Calculated properties

A Mg substitutional on Zr in zirconium diboride in P6/mmm, no. 191 (chemical-potential range limited by precipitation of the pure elements or by vacancies forming spontaneously, without other compounds as competing phases) was studied in r²SCAN (remark: not checked against measurements; may not be converged with the cell's size), where its defect formation energy of dissolved Mg, Zr-rich chemical potentials, bulk Mg reference equals 2.71 eV and its defect formation energy of dissolved Mg, B-rich chemical potentials, bulk Mg reference equals -0.49 eV.
Within PBEsol ΔSCF on r2SCAN+rVV10 geometries, an O atom (bonded to H and C, and to Hf of the surface; donating an H bond to O) of intact adsorbed CF3COOH on bare monoclinic HfO2(-111) (coverage 0.76 per nm²) (remark: not checked against measurements; at best metastable, as a reacted form is lower; a bond of the surface opens) is found to have a ΔEB(O 1s) referenced to gas-phase CF3COOH (O bonded to H and C) of -3.23 eV.
Within r2SCAN with half a core hole, an O atom (neighbours Ga at 1.84 Å (which has 4 O), Ga at 1.89 Å (4 O), In at 2.10 Å (6 O)) in amorphous InGaO_x (In/Ga = 1/5) (defect-free, melt-quenched sample 2, broadened by 1 eV, energy scale aligned to the experimental peak of ZnO) (remark: such values missed their lab check; a learned potential made the glass) is found to have a photon energy at which the O K-edge absorption cross section first reaches 0.25 Mb of 532.63 eV, an O K-edge XAS intensity-weighted average energy (IWAE, 528–548 eV) of 539.23 eV, a 1st peak energy in O K-XANES (of 3 peaks) of 534.9 eV, an energy position of oxygen K-edge XANES peak 2 of 3 of 538.1 eV and an O K-edge XANES peak position (peak 3 of 3) of 545.7 eV.
Within r²SCAN, a S substitutional on C complexed with a Ga substitutional on Si in 4H-silicon carbide in P63mc, no. 186 (most stable geometry for each charge state) (remark: not checked against measurements) is found to have a P_min (q = +1, EF at VBM), lowest principal value of the elastic dipole tensor Pij (P > 0 for expansion) of 16.0 eV, an intermediate principal value of the force dipole tensor (elastic dipole, positive for dilation of the crystal) in the +1 charge state, EF at the valence band top of 19.2 eV and a maximum principal elastic dipole, charge +1, EF − E_VBM = 0 (positive for expansion) of 21.3 eV.
Within rev-vdW-DF2, the band of the Hf-Cl stretch of Cl bonded to Hf (mixed with the motion of the slab's own bonds; 3 modes per cell) at the reacting site after the step Al-O-H* + HfCl4 → Al-O-HfCl3* + HCl (earlier: AlMe3 monomer binds at O-H and loses Me as CH4, then H2O replaces the grafted group's Me with OH, releasing CH4 (twice)) on (101)-oriented alpha-cristobalite SiO2 with 4.9 Q3 Si-OH surface sites per nm² (1.6 nm² surface cell) (remark: not checked against measurements; the product may have lower forms; less sure, as it couples to atoms that were held) is found to have an infrared intensity per cell for polarization perpendicular to the surface of 14 km/mol.
the solution-phase oxidation by HO2⁻ of the Ge–Sn linkage in GeF3–SnH3 (a cluster mimicking GeSn, with water as solvent) (with 3 extra water molecules treated explicitly, 1 mol L⁻¹ etchant, oxidation via a multistep mechanism) was studied in ωB97M-V/SMD//B3LYP-D4 (remark: this method missed its lab check; no saddle was found, so a constrained structure stands in for it), where its G_rel(TS2) at 25 °C (Ge–O bond making, isolated reactants = 0) equals 27.0 kJ/mol.
Within optB88-vdW on rev-vdW-DF2 geometries, an ordered monolayer of the sulfonic acid C6H6O3S (R-SO3H → RSO3* + ½ H2, R = phenyl) on bare RuAl(110) (3.19 molecules per nm², 2 per cell) (remark: not checked against measurements; r2SCAN+rVV10's magnetism here may be an artefact; a ring has leant over, and binds through its carbons) is found to have a ΔE_rxn per molecule (vs uncoated surface + gas, negative if favourable) of -2.10 eV.
Within optB88-vdW on rev-vdW-DF2 geometries, an ordered monolayer of the phosphonic acid C4H11O3P (R-PO(OH)2 → RPO3H* + ½ H2, R = butyl) on bare Re(0001) surface (molecular coverage 5.08 nm⁻², 1 per periodic cell) (remark: not checked against measurements) is found to have a ΔE_rxn per molecule (vs uncoated surface + gas, negative if favourable) of -2.77 eV.
A C atom (in C4CrO4; bonded to O and Cr, and to 2 Rh of the surface) of reacted Cr(CO)6 (split into C4CrO4 (on Rh) and 2 × CO (on Rh)) on clean Rh(111) surface (surface coverage 1.01 nm⁻²) was studied in r2SCAN on r2SCAN+rVV10 geometries (remark: other products may be lower), where its initial-state Bader charge of C (no core hole) equals 0.60 e, its QTAIM charge of C in the presence of the core hole, including the hole's charge equals -0.10 e and its adsorbate's uptake of Bader electrons in response to core ionisation (overstates the charge transfer) equals 1.08.
the gas-phase protolysis Ni(CH2CHCH2)2 + CH3C(O)OH → Ni(CH2CHCH2)(CH3C(O)O) + CH3CHCH2 was studied in transition-state theory with Eckart tunneling on PW6B95-D3(BJ)//ωB97X-D3(BJ) (remark: the same calculation in ωB97M-V missed its lab check on rates), where its log₁₀ of the rate coefficient in cm³ molecule⁻¹ s⁻¹ at 100 °C in the high-pressure limit equals -21.1, its log₁₀ of the rate coefficient in cm³ molecule⁻¹ s⁻¹ at 200 °C in the high-pressure limit equals -19.9, its log₁₀ of the rate coefficient in cm³ molecule⁻¹ s⁻¹ at 300 °C in the high-pressure limit equals -19.0 and its log₁₀ of the rate coefficient in cm³ molecule⁻¹ s⁻¹ at 400 °C in the high-pressure limit equals -18.4.
oxidation of Si(OH)3-H at its Si-H bond by H2O2 with F⁻ ions in aqueous solution (stepwise oxidation by 1 molar preassociated etchant with 3 added explicit waters) was studied in ωB97M-V/C-PCM//B3LYP-D4 (remark: this method missed its lab check; the change with temperature is unreliable; probably too high, as this functional overestimates saddles with a long O-O bond), where its decadic logarithm of the Eyring–Polanyi rate per bond in s⁻¹ at 80 °C with the pre-formed etchant complex at 1 mol dm⁻³ equals -2.4.
Within PBEsol on HSE06 geometries, an interstitial Cu atom complexed with a C substitutional on O in sapphire (alumina) (q = 0, S = 1/2, approximately C1 symmetry) is found to have a net unpaired spin on all aluminum atoms combined of 0.06 electrons, a net unpaired spin on all carbon atoms combined of 0.32 electrons, a net unpaired spin on all copper atoms combined of 0.36 electrons and a net unpaired spin on all oxygen atoms combined of 0.25 electrons.
Within HSE06 on r2SCAN geometries, a metal with a share of the trapped electrons at an O vacancy (charge 0) in amorphous InGaO_x (In/Ga = 3/1) (remark: such values missed their lab check; a learned potential made the glass; some sites may ionize in a larger cell; some sites aren't minima in HSE06) is found to have an average magnitude of C_Q(⁷¹Ga) over 14 such Ga sites of 18.0 MHz, a min abs(C_Q) of ⁷¹Ga for 14 sites with Ga as that atom of 10.6 MHz, a maximum absolute ⁷¹Ga quadrupolar coupling constant C_Q among 14 sites where that atom is Ga of 29.3 MHz and a standard deviation (1σ) of the magnitude of the ⁷¹Ga quadrupolar coupling constant C_Q over 14 sites where that atom is Ga of 5.4 MHz.
Within harmonic transition-state theory on optB88-vdW//rev-vdW-DF2, the reaction Al(CH3O)* → Al* + CH3O* on Al-terminated Al3Ta(110) (remark: the same calculation in rev-vdW-DF2 missed its lab check on barriers) is found to have a log10 of the forward rate constant in s⁻¹ at 200 °C of 10.6, a log10 of the forward rate constant in s⁻¹ at 300 °C of 11.0, a log10 of the forward rate constant in s⁻¹ at 400 °C of 11.4 and a log10(k_rev/s⁻¹) at 300 °C, per site at unit coverages of 7.9.
Within r²SCAN, N on O's site in monoclinic ZrO2 in P21/c (on the O site with 3 Zr neighbours at a mean 2.09 Å, net spin 1 μB at charge +4 and 0 μB at charge +3, in a metastable form at charge +4) (remark: it has rearranged away from the named sites; one charge is never the lowest (negative U); the spin is unsure; such energies were too low in their lab check) is found to have a vertical emission energy for radiative electron capture at charge state +4 of 2.25 eV.
Within HSE, a Mo substitutional on In in cubic indium phosphide in F-43m, no. 216 (spin magnetic moments of 2 and 1 μB in charge states +1 and 0, respectively) (remark: such values missed their lab check) is found to have an emission bandwidth at 0 K for electron capture by a center of charge +1 of 0.11 eV and a PL FWHM (0 K, hole capture, initial charge 0) of 0.11 eV.
A surface Ge atom (bonded to Cl and 2 Ge, and to O of the adsorbate; 1.7 Å below the adsorbate-free surface's top heavy atom) beside reacted RuO4 (inserted into a surface bond) on Ge(100)-(2×1), with one Cl on each dimer atom (coverage 0.78 per nm²) was studied in PBEsol ΔSCF on r2SCAN+rVV10 geometries (remark: its lab check passed, but had no case like this; a 3p hole stands in for the 3d one; other products may be lower), where its Ge 3d5/2 core-level binding energy (CLBE, from the surface's pre-adsorption vacuum level, aligned to one measured peak) equals 36.24 eV and its binding energy offset of the germanium 3d5/2 photoemission peak from the substrate's own peak equals 1.04 eV.
A freestanding 1.13 nm (112) film of niobium arsenide in I41md, no. 109 (thickness: 10 atomic layers, non-equivalent faces, top termination: Nb, top-side adsorbate: O (ordered, 3.2 atoms/nm²), T = 300 K, J ∥ [11-1]) was studied in PBEsol on rescaled r2SCAN geometries (remark: not checked against measurements; functionals differ widely on its moments), where its Sharvin conductance per unit width equals 2.62 G₀/nm, its ballistic conductance per unit cross-sectional area equals 0.180 ×10¹⁵ S/m², its ballistic conductance per unit area relative to bulk equals 5.54, its relative conductivity σ/σ_bulk (constant-τ approximation, same τ for both) equals 3.12 and its ballistic conductance ratio G/G_clean (same crystallographic direction) equals 0.926.
an O vacancy with added H near the interface of amorphous La2O3 on amorphous SiO2 (3.1 Å into the amorphous La2O3 from interface 1) was studied in HSE (remark: one site in one model; the passivant doesn't stay bonded at the defect; its depth differs with its charge; this method missed its lab check), where its 139La isotropic hyperfine interaction at the main spin-bearing atom, charge state +2 equals 508.4 MHz.
Within RPBE on r2SCAN geometries, Rh diffusion by exchange with a vacancy in tantalum nitride in P-62m, no. 189 (substitutional on the Ta site, paired with V_Ta) (remark: not checked against measurements; activation energies built on it missed their lab check) is found to have a diffusion barrier along [001] of 3.16 eV, an in-plane (001) migration barrier, upper bound of 4.11 eV, an upper bound on the barrier to 3D long-range migration, Em of 4.28 eV and a peak energy of the highest impurity–vacancy exchange step, measured from the most strongly bound impurity–vacancy pair of 1.10 eV.
the solution-phase oxidation by ClO⁻ of the Ge–Si linkage in GeH3–SiH3 (a cluster mimicking SiGe, with water as solvent) (one-step oxidation, [etchant] = 1 M, 3 extra explicit H2O) was studied in LC-ωPBE-D3(BJ)/SMD//B3LYP-D4 (remark: this method missed its lab check), where its Gibbs free energy of association of the separated reactants into the reactant complex at 25 °C equals 31.4 kJ/mol, its Gibbs energy of the transition state relative to the separated reactants (Ge-O forms, Si-O forms, Ge-Si breaks and O-Cl breaks, 25 °C) equals 84.2 kJ/mol and its Gibbs free energy of the product complex relative to the separated reactants at 25 °C equals -365.4 kJ/mol.
A Zn atom (bonded to 4 O; to 5 O without the defect; 3.80 Å from the defect) at an O vacancy with one H 2.6 Å away (charge -1; as H on metal; the missing O was bonded to 1 In and 2 Ga; the metals nearest to the vacant site are Ga at 1.4 Å, In at 1.9 Å, Ga at 2.1 Å, Zn at 3.1 Å and Ga at 3.4 Å) in In-Ga-Zn oxide (amorphous, 1:4:1 metal atomic ratio) was studied in HSE06 on r2SCAN geometries (remark: such values missed their lab check; a learned potential made the glass; metals trap two of the electrons, and in HSE06 such forms are almost never as stable as charge +1), where its ⁶⁷Zn quadrupolar coupling constant C_Q equals -18.3 MHz.
mercury-doped GaSb (F-43m) with a dopant concentration of 5.5×10²⁰ atoms/cm³ (3.12% of the gallium replaced) (non-SOC calculation, ordered array of charge-neutral dopants, undoped r2SCAN+rVV10 cell parameters) was studied in TASK on r2SCAN geometries (remark: not checked against measurements), where its M_rms·V_cell for dopant scattering of holes (q = 0.52 Å⁻¹, states 0.30 eV from Ev) equals 110 eV Å³.
Within HSE, Ir on Si's site in beta-Si3N4 in P63/m (charge -1, spin 1, about Cs symmetry, nucleus: Si with 4 N at 1.66 to 1.75 Å, 3.06 Å from the atom with the most spin, mean of 2 alike) (remark: the ground state is unsure; the isotropic part lacks core polarization) is found to have a Si-29 contact hyperfine constant of -11.5 MHz and a ²⁹Si anisotropic hyperfine parameter b (with A∥ = a + 2b) of -0.74 MHz.